compound	symmetry	system	lab value	method	remark	result
Pt	Fm-3m	-2.4% uniaxial strain along [110]	unstrained Pt (Fm-3m): resistivity = 10 μΩ cm (293 K, wire)	DFT (PBEsol)	-	intrinsic resistivity at 300 K 7.9 micro-ohm cm
alpha-AlF3	R-3c	+3% biaxial strain in the (0001) plane	-	BLYP	doubtful	strain energy 9.572 meV per atom; average in-plane stress (tensile positive) 4.785 GPa